underdense amorphous InGaZnO4 of density 5.53 g/cm³, O atom (bonded to 1 In and 2 Ga at 1.85 to 2.16 Å), defect-free quenched configuration #2 by LAK on r²SCAN geometries (remark: such values missed their lab check; a learned potential made the glass) → ¹⁷O quadrupolar coupling constant C_Q 3.80 MHz